{"compound": "isolated neutral Sr–Tc diatomic system", "system": "positive sign corresponds to δ+ on Tc, lowest electronic state obtained", "method": "scalar-relativistic r²SCAN", "μ(R = 0.7 Å) [D]": 0.08, "μ(R = 0.8 Å) [D]": -0.56, "μ(R = 0.9 Å) [D]": -0.38, "μ(R = 1 Å) [D]": 0.18, "μ(R = 1.1 Å) [D]": 0.27, "μ(R = 1.2 Å) [D]": 0.31}
{"compound": "gaseous SnCl4(NCMe)", "system": "name: (acetonitrile)tetrachlorotin", "method": "ωB97M-V without VV10//ωB97X-D3(BJ)", "dipole moment μ [D]": 8.22}
{"compound": "isolated neutral Br–Hg diatomic system", "system": "positive sign corresponds to δ+ on Hg, lowest electronic state obtained", "method": "scalar-relativistic r²SCAN", "μ(R = 1.4 Å) [D]": -0.74, "μ(R = 1.5 Å) [D]": -0.59, "μ(R = 1.6 Å) [D]": -0.41, "μ(R = 1.8 Å) [D]": 0.04, "μ(R = 2 Å) [D]": 0.65, "μ(R = 2.2 Å) [D]": 1.35}
{"compound": "isolated neutral H–Rb diatomic system", "system": "positive sign corresponds to δ+ on Rb, lowest electronic state obtained", "method": "scalar-relativistic r²SCAN", "μ(R = 1.2 Å) [D]": 1.56, "μ(R = 1.3 Å) [D]": 2.29, "μ(R = 1.4 Å) [D]": 3.02, "μ(R = 1.5 Å) [D]": 3.72, "μ(R = 1.6 Å) [D]": 4.37, "μ(R = 1.8 Å) [D]": 5.53}